DFT results

amorphous InGaZnO4 with a low mass density of 4.75 g cm⁻³, Zn atom (bonded to 4 O at 1.89 to 2.05 Å) (the lower in coupling of 2 such), quenched structure 5, no defects by r2SCAN with semicore states (remark: such values missed their lab check; a learned potential made the glass) -> nuclear quadrupole coupling constant C_Q of ⁶⁷Zn -23.4 MHz